Simulation summary

With PBEsol, we obtain for a two-dimensional structure of BN (biaxially strained in plane by +2.25%) a ΔE vs. the undeformed cell of 28.82 meV/atom and an average in-plane stress (tensile positive) of 7.275 N/m.
With PBE+D3(BJ), we obtain for AlIn5As6 [Cm] (+1% uniaxial strain along [010]) a ΔE vs. the undeformed cell of 0.571 meV/atom and a uniaxial stress (+ tensile, − compressive) of 0.681 GPa.
With PBEsol, we obtain for orthorhombic TiVSi₄ (titanium vanadium silicide) [Amm2, no. 38] (under biaxial strain of -2.4% in the (010) plane) (remark: doubtful) a ΔE vs. the undeformed cell of 12.82 meV/atom.
With GFN1-xTB (tight binding), we obtain for hexagonal WMoS₂Se₂ [P-6m2, no. 187] (under biaxial strain of +2% in the (0001) plane) (remark: doubtful: it relaxed to a cell whose proportions differ from the given one's by over 8%) a ΔE vs. the undeformed cell of 8.503 meV/atom and a direction-averaged in-plane stress σip (positive for tension) of 3.627 GPa.
Calculations on RuCuAl2 [Cmme] (+1.2% uniaxial strain along [100]) with MACE-MPA-0 (machine-learned potential) yield a ΔE vs. the undeformed cell of 1.762 meV/atom and a uniaxial stress (+ tensile, − compressive) of 3.409 GPa.
With MACE-MPA-0+D3(BJ) (machine-learned potential), we obtain for rhombohedral Mg₃Zn₂O₅ (magnesium zinc oxide) [R-3m, no. 166] (under biaxial strain of -4.5% in the (0001) plane) a ΔE vs. the undeformed cell of 46.41 meV/atom and a direction-averaged in-plane stress σip (positive for tension) of -18.44 GPa.
With SevenNet-l3i5 (machine-learned potential), we obtain for ZrGeO4 [I41/a] (+0.75% uniaxial strain along [001]) a ΔE vs. the undeformed cell of 0.394 meV/atom and a uniaxial stress (+ tensile, − compressive) of 1.537 GPa.
With Tersoff (force field), we obtain for monoclinic GeSi₂ [C2/m, no. 12] (under biaxial strain of +1.5% in the (001) plane) a ΔE vs. the undeformed cell of 4.888 meV/atom and a direction-averaged in-plane stress σip (positive for tension) of 2.463 GPa.
With PET-OMAD-S (machine-learned potential), we obtain for orthorhombic Zn₅SSe₃Te [Imm2, no. 44] (under biaxial strain of -1.5% in the (001) plane) a ΔE vs. the undeformed cell of 2.550 meV/atom and a direction-averaged in-plane stress σip (positive for tension) of -1.202 GPa.
With GFN1-xTB (tight binding), we obtain for orthorhombic In₃PAs₂ [Pmm2, no. 25] (under biaxial strain of -1% in the (001) plane) a ΔE vs. the undeformed cell of 0.966 meV/atom and a direction-averaged in-plane stress σip (positive for tension) of -0.560 GPa.
With SevenNet-0 (machine-learned potential), we obtain for V2RuCoSi2 [R-3m] (-1.5% biaxial strain in the (0001) plane) a ΔE vs. the undeformed cell of 3.054 meV/atom and a direction-averaged in-plane stress σip (positive for tension) of -1.920 GPa.
With PBE, we obtain for trigonal Cd₅ZnS₆ (cadmium zinc sulfide) [P3m1, no. 156] (under biaxial strain of +0.5% in the (0001) plane) a ΔE vs. the undeformed cell of 0.347 meV/atom and a direction-averaged in-plane stress σip (positive for tension) of 0.430 GPa.
With EAM (force field), we obtain for rhombohedral Al-Ni compound AlNi [R-3m, no. 166] (+4.5% biaxial strain in (0001), no Poisson relaxation) a ΔE vs. the undeformed cell of 44.70 meV/atom and a direction-averaged in-plane stress σip (positive for tension) of 10.84 GPa.
With PBE, we obtain for trigonal In₂AlAsSb₂ [P3m1, no. 156] (under biaxial strain of -0.8% in the (0001) plane) a ΔE vs. the undeformed cell of 1.140 meV/atom and a direction-averaged in-plane stress σip (positive for tension) of -0.724 GPa.
With PET-OMat-S (machine-learned potential), we obtain for orthorhombic CaSrTi₂O₆ (calcium strontium titanium oxide) [Pmm2, no. 25] (under biaxial strain of -1.5% in the (001) plane) a ΔE vs. the undeformed cell of 2.184 meV/atom and a direction-averaged in-plane stress σip (positive for tension) of -1.268 GPa.
With PET-MAD-S 1.6 (machine-learned potential), we obtain for cubic Hf₄CN₃ [Pm-3m, no. 221] (under biaxial strain of +0.5% in the (001) plane) a ΔE vs. the undeformed cell of 1.106 meV/atom and a direction-averaged in-plane stress σip (positive for tension) of 2.942 GPa.
Calculations on WMoO6 [P4mm] (-1% biaxial strain in the (001) plane) with PBE yield a ΔE vs. the undeformed cell of 3.394 meV/atom and a direction-averaged in-plane stress σip (positive for tension) of -3.615 GPa.
With r²SCAN, we obtain for InBSb2 [P-4m2] (+2% biaxial strain in the (001) plane) a ΔE vs. the undeformed cell of 6.186 meV/atom and a direction-averaged in-plane stress σip (positive for tension) of 1.923 GPa.
With LDA, we obtain for trigonal Rb₂SnF₆ (rubidium tin fluoride) [P-3, no. 147] (shear strain of +3.6% between the [0001] and [1-100] directions) a ΔE vs. the undeformed cell of 1.362 meV/atom and a shear stress component of 0.756 GPa.
With r²SCAN, we obtain for zinc-blende CdTe [F-43m, no. 216] (under biaxial strain of +1% in the (111) plane) a ΔE vs. the undeformed cell of 1.340 meV/atom and a direction-averaged in-plane stress σip (positive for tension) of 0.707 GPa.
With MACE-MPA-0 (machine-learned potential), we obtain for tetragonal KLaRu₂O₆ (potassium lanthanum ruthenium oxide) [I-42m, no. 121] (under biaxial strain of +1.5% in the (001) plane) a ΔE vs. the undeformed cell of 3.093 meV/atom and a direction-averaged in-plane stress σip (positive for tension) of 2.660 GPa.
With MACE-MPA-0+D3(BJ) (machine-learned potential), we obtain for rhombohedral Li₈HfO₆ (lithium hafnium oxide) [R-3, no. 148] (under biaxial strain of -1.5% in the (0001) plane) a ΔE vs. the undeformed cell of 2.902 meV/atom and a direction-averaged in-plane stress σip (positive for tension) of -3.648 GPa.
Calculations on rhombohedral Y₂Sc₃N₅ (yttrium scandium nitride) [R-3m, no. 166] (under biaxial strain of -3% in the (0001) plane) with PET-OMat-S (machine-learned potential) yield a ΔE vs. the undeformed cell of 31.13 meV/atom and a direction-averaged in-plane stress σip (positive for tension) of -13.58 GPa.
With GFN1-xTB (tight binding), we obtain for orthorhombic ZrTi₄N₅ (zirconium titanium nitride) [Immm, no. 71] (under biaxial strain of +1% in the (001) plane) a ΔE vs. the undeformed cell of 3.023 meV/atom and a direction-averaged in-plane stress σip (positive for tension) of 4.225 GPa.
With GFN1-xTB (tight binding), we obtain for Ga3AlO6 [Cm] (+2% uniaxial strain along [010]) a ΔE vs. the undeformed cell of 2.276 meV/atom and a uniaxial stress (+ tensile, − compressive) of 3.252 GPa.
Calculations on rutile GeO₂ (under biaxial strain of +0.8% in the (001) plane) with MACE-MPA-0 (machine-learned potential) yield a ΔE vs. the undeformed cell of 1.212 meV/atom and a direction-averaged in-plane stress σip (positive for tension) of 2.429 GPa.
With PET-OMat-S+D3(BJ) (machine-learned potential), we obtain for ReSTe [F-43m] (+1.5% shear strain between [001] and [110]) a ΔE vs. the undeformed cell of 0.934 meV/atom and a shear stress component of 0.947 GPa.
With PET-OMat-S (machine-learned potential), we obtain for orthorhombic Pb₂HfSnO₆ (lead hafnium tin oxide) [Pmm2, no. 25] (+2% biaxial strain in (010), no Poisson relaxation) a ΔE vs. the undeformed cell of 9.997 meV/atom and a direction-averaged in-plane stress σip (positive for tension) of 5.207 GPa.
Calculations on monoclinic Al₇Ga₂P₃As₆ [Cm, no. 8] (-4.5% strain along [100], no Poisson relaxation) with GFN1-xTB (tight binding) yield a ΔE vs. the undeformed cell of 17.30 meV/atom and a uniaxial stress (+ tensile, − compressive) of -5.847 GPa.
With PET-OMat-S (machine-learned potential), we obtain for CrOsO6 [P4/mbm] (+0.5% biaxial strain in the (001) plane) a ΔE vs. the undeformed cell of 0.254 meV/atom and a direction-averaged in-plane stress σip (positive for tension) of 1.017 GPa.
Calculations on Pb4S3Se [R-3m] (-2.4% uniaxial strain along [0001]) with PBE yield a ΔE vs. the undeformed cell of 2.537 meV/atom and a uniaxial stress (+ tensile, − compressive) of -1.187 GPa.
Calculations on InGaAl2O6 [Cm] (-1% biaxial strain in the (010) plane) with r²SCAN yield a ΔE vs. the undeformed cell of 2.372 meV/atom and a direction-averaged in-plane stress σip (positive for tension) of -3.518 GPa.